crystal, space group, functional, total magnetic moment per atom [μB/atom]
tetragonal NaHg2AsBr2, "I-42d, tetragonal", r2SCAN+rVV10, 0.0